Simulation summary

## TlGaF6 (#148), +3% biaxial strain parallel to (0001), zero out-of-plane strain
revM06 results
calculated direct band gap: 7.149 eV

## Sc2O2Se (#164), constrained to the Tm2O2Se lattice
HSE06 hybrid DFT results
calculated direct band gap: 2.489 eV